formula; case; functional; result
bare molybdenum(110); "reaction OctPO3H2 → C8H18O3P* + H* (by C-H scission; OctPO3H2 = octylphosphonic acid), 1.54 nm² of surface per supercell"; r2SCAN+rVV10; "C–H separation at the saddle point for the bond that breaks 1.56 angstrom; lower bound on the imaginary frequency of the transition state 1119 1/cm"
bare tungsten(110); "reaction PhNMe2 → C8H10N* + H* (by C-H scission; PhNMe2 = N,N-dimethylaniline), 1.13 nm² of surface per supercell"; r2SCAN+rVV10; "C–H separation at the saddle point for the bond that breaks 1.44 angstrom; lower bound on the imaginary frequency of the transition state 1092 1/cm; ΔE_ZPE of the transition state with respect to the isolated reactants -0.26 eV"